* PbV2O6 (C2/m): r2SCAN+rVV10 effective mass of electrons 9.00 m_e
* Ag2HgSiS4 (I-42m): DFT-r2SCAN effective mass of electrons 0.21 m_e
* Sr2BiGaSe5 (Cmc21): r2SCAN+rVV10 effective mass of electrons 0.25 m_e
* YAg3Co4O12 (Im-3): r2SCAN+U effective mass of electrons 2.30 m_e
* Gd4Zr3O12 (P-1): DFT-r2SCAN effective mass of electrons 8.00 m_e
* C29H32N4O4 (I-4): r2SCAN+rVV10 effective mass of electrons 9.90 m_e
* NH4V(HPO3)2 (Cmc21): r2SCAN+U+rVV10 effective mass of electrons 19.00 m_e
* RbLiPuCl5 (C2/c): r2SCAN+rVV10 effective mass of electrons 24.00 m_e